Simulation summary

LaCeCoNiN (space group Imma) | SevenNet-l3i5 (machine-learned potential) | G_VRH: 29.95 GPa | Hill-averaged Young's modulus: 81.73 GPa | maximum zone-centre phonon frequency ω_max of the modelled cell: 635.3 1/cm | mixing energy relative to La2CoNiN and Ce2CoNiN in the P4/mmm structure: 10.75 meV atom⁻¹ | Hill-averaged Poisson ratio: 0.364 | longitudinal sound velocity v_l (polycrystalline): 4.329 km s⁻¹
GdCuIn (space group No. 189) | MACE-MPA-0 (machine-learned potential) | G_VRH: 31.55 GPa | Hill-averaged Young's modulus: 82.26 GPa | single-crystal elastic constant C11: 112.5 GPa | single-crystal elastic constant C12: 37.28 GPa | single-crystal elastic constant C13: 62.32 GPa | single-crystal elastic constant C33: 80.63 GPa
Y4Ga3Au (space group No. 8) | PET-OMAD-S (machine-learned potential) | G_VRH: 28.42 GPa | Hill-averaged Young's modulus: 74.94 GPa | maximum zone-centre phonon frequency ω_max of the modelled cell: 206.6 1/cm | Hill-averaged Poisson ratio: 0.319 | longitudinal sound velocity v_l (polycrystalline): 3.954 km s⁻¹ | polycrystalline shear wave velocity: 2.040 km s⁻¹
MgZn2SSe2 (space group No. 8) | HSE06 | G_VRH: 25.43 GPa | Hill-averaged Young's modulus: 66.95 GPa | Hill-averaged Poisson ratio: 0.317 | longitudinal sound velocity v_l (polycrystalline): 4.779 km s⁻¹ | polycrystalline shear wave velocity: 2.476 km s⁻¹ | θ_D from elastic constants: 290.1 K
Ta3Nb2VN3 (space group No. 8) | MACE-MPA-0 (machine-learned potential) | G_VRH: 102.0 GPa | Hill-averaged Young's modulus: 272.1 GPa | maximum zone-centre phonon frequency ω_max of the modelled cell: 565.1 1/cm | mixing energy relative to TaNbN and TaVN in the Cm structure: 6.928 meV atom⁻¹ | Hill-averaged Poisson ratio: 0.335 | longitudinal sound velocity v_l (polycrystalline): 5.977 km s⁻¹
Eu4Zn7CuGa8 (space group No. 121) | PET-OMat-S (machine-learned potential) (remark: not the ground state) | G_VRH: 24.26 GPa | Hill-averaged Young's modulus: 63.57 GPa | maximum zone-centre phonon frequency ω_max of the modelled cell: 222.5 1/cm | mixing energy relative to EuCu2Ga2 and EuZn2Ga2 in the P4/nmm structure: 5.881 meV atom⁻¹ | Hill-averaged Poisson ratio: 0.310 | longitudinal sound velocity v_l (polycrystalline): 3.530 km s⁻¹
Sr2PbSnO (space group No. 123) | optPBE-vdW | G_VRH: 26.41 GPa | Hill-averaged Young's modulus: 66.81 GPa | Hill-averaged Poisson ratio: 0.265 | longitudinal sound velocity v_l (polycrystalline): 3.609 km s⁻¹ | polycrystalline shear wave velocity: 2.041 km s⁻¹ | θ_D from elastic constants: 225.0 K
CaPtSn (space group No. 189) | PET-OMat-S (machine-learned potential) | G_VRH: 29.29 GPa | Hill-averaged Young's modulus: 78.05 GPa | single-crystal elastic constant C11: 117.9 GPa | single-crystal elastic constant C12: 58.12 GPa | single-crystal elastic constant C13: 65.87 GPa | single-crystal elastic constant C33: 88.20 GPa
ordered K0.4Li0.6Br (space group No. 12) | MACE-MPA-0 (machine-learned potential) | G_VRH: 8.29 GPa | Hill-averaged Young's modulus: 21.00 GPa | Hill-averaged Poisson ratio: 0.266 | longitudinal sound velocity v_l (polycrystalline): 3.003 km s⁻¹ | polycrystalline shear wave velocity: 1.695 km s⁻¹ | θ_D from elastic constants: 183.4 K
MgCu2SiTeS3 (space group No. 31) | MACE-MPA-0 (machine-learned potential) | G_VRH: 21.74 GPa | Hill-averaged Young's modulus: 58.14 GPa | maximum zone-centre phonon frequency ω_max of the modelled cell: 444.3 1/cm | mixing energy relative to MgCu2SiS4 and MgCu2SiTe4 in the Pmn21 structure: 44.92 meV atom⁻¹ | Hill-averaged Poisson ratio: 0.337 | longitudinal sound velocity v_l (polycrystalline): 4.734 km s⁻¹
KRhTe2 (space group No. 164) | PET-OMAD-S (machine-learned potential) | G_VRH: 22.61 GPa | Hill-averaged Young's modulus: 58.10 GPa | single-crystal elastic constant C11: 89.12 GPa | single-crystal elastic constant C12: 36.77 GPa | single-crystal elastic constant C13: 27.86 GPa | single-crystal elastic constant C33: 55.77 GPa
Mg2Y3 (space group No. 123) | MEAM (force field) | G_VRH: 21.26 GPa | Hill-averaged Young's modulus: 55.04 GPa | single-crystal elastic constant C11: 66.23 GPa | single-crystal elastic constant C12: 33.11 GPa | single-crystal elastic constant C13: 37.00 GPa | single-crystal elastic constant C33: 55.79 GPa
ordered CdS0.5Se0.5 (space group No. 122) | Stillinger-Weber (force field) | G_VRH: 36.01 GPa | Hill-averaged Young's modulus: 89.29 GPa | single-crystal elastic constant C11: 97.10 GPa | single-crystal elastic constant C12: 37.27 GPa | single-crystal elastic constant C13: 37.27 GPa | single-crystal elastic constant C33: 96.82 GPa
CsRbPtC2 (space group P3m1) | PBEsol | G_VRH: 16.34 GPa | Hill-averaged Young's modulus: 42.98 GPa | single-crystal elastic constant C11: 36.00 GPa | single-crystal elastic constant C12: 19.09 GPa | single-crystal elastic constant C13: 10.64 GPa
CsSrSb (space group No. 129) | optB88-vdW | G_VRH: 7.11 GPa | Hill-averaged Young's modulus: 18.66 GPa | single-crystal elastic constant C11: 30.64 GPa | single-crystal elastic constant C12: 6.31 GPa | single-crystal elastic constant C13: 11.82 GPa | single-crystal elastic constant C33: 27.60 GPa
Cs4TlCl5 (space group No. 79) | MACE-MPA-0 (machine-learned potential) | G_VRH: 5.54 GPa | Hill-averaged Young's modulus: 14.43 GPa | single-crystal elastic constant C11: 24.83 GPa | single-crystal elastic constant C12: 8.44 GPa | single-crystal elastic constant C13: 5.73 GPa | single-crystal elastic constant C33: 20.55 GPa
CuGa2AsTe2 (space group No. 119) | PBEsol | G_VRH: 29.45 GPa | Hill-averaged Young's modulus: 75.82 GPa | single-crystal elastic constant C11: 101.6 GPa | single-crystal elastic constant C12: 30.06 GPa | single-crystal elastic constant C13: 46.11 GPa | single-crystal elastic constant C33: 86.53 GPa
K3NaAg2SbBi (space group No. 6) | SevenNet-l3i5 (machine-learned potential) | G_VRH: 6.70 GPa | Hill-averaged Young's modulus: 17.38 GPa | maximum zone-centre phonon frequency ω_max of the modelled cell: 184.0 1/cm | mixing energy relative to Na4Ag2SbBi and K4Ag2SbBi in the Amm2 structure: 9.214 meV atom⁻¹ | Hill-averaged Poisson ratio: 0.297 | longitudinal sound velocity v_l (polycrystalline): 2.365 km s⁻¹
rock-salt strontium polonide | HSE06 | G_VRH: 18.98 GPa | Hill-averaged Young's modulus: 47.61 GPa | single-crystal elastic constant C11: 73.31 GPa | single-crystal elastic constant C12: 11.74 GPa | single-crystal elastic constant C44: 13.59 GPa | Hill-averaged Poisson ratio: 0.254
LaTaSi3 (space group P63/mmc) | PET-OMAD-S (machine-learned potential) | G_VRH: 69.47 GPa | Hill-averaged Young's modulus: 175.6 GPa | single-crystal elastic constant C11: 237.3 GPa | single-crystal elastic constant C12: 94.69 GPa | single-crystal elastic constant C13: 58.05 GPa | single-crystal elastic constant C33: 223.5 GPa
CuNi3V4O14 (space group P1) | r2SCAN | G_VRH: 33.95 GPa | Hill-averaged Young's modulus: 91.08 GPa | maximum site-projected spin moment: 1.642 Bohr magnetons | mixing energy relative to Cu2V2O7 and Ni2V2O7 in the C2/c structure: 0.671 meV atom⁻¹ | Hill-averaged Poisson ratio: 0.342 | longitudinal sound velocity v_l (polycrystalline): 6.056 km s⁻¹
Nb10CuRh (space group No. 12) | MACE-MPA-0 (machine-learned potential) | G_VRH: 46.73 GPa | Hill-averaged Young's modulus: 129.3 GPa | maximum zone-centre phonon frequency ω_max of the modelled cell: 220.2 1/cm | Hill-averaged Poisson ratio: 0.383 | longitudinal sound velocity v_l (polycrystalline): 5.316 km s⁻¹ | polycrystalline shear wave velocity: 2.312 km s⁻¹
Li4Mg4BiAs3 (space group No. 215) | PET-OMAD-S (machine-learned potential) | G_VRH: 29.51 GPa | Hill-averaged Young's modulus: 72.18 GPa | maximum zone-centre phonon frequency ω_max of the modelled cell: 391.7 1/cm | mixing energy relative to LiMgAs and LiMgBi in the F-43m structure: 22.26 meV atom⁻¹ | Hill-averaged Poisson ratio: 0.223 | longitudinal sound velocity v_l (polycrystalline): 4.728 km s⁻¹
ScCo4Sb2 (space group P42/mnm) | MACE-MPA-0 (machine-learned potential) | G_VRH: 50.52 GPa | Hill-averaged Young's modulus: 135.6 GPa | single-crystal elastic constant C11: 169.7 GPa | single-crystal elastic constant C12: 130.0 GPa | single-crystal elastic constant C13: 118.3 GPa | single-crystal elastic constant C33: 221.8 GPa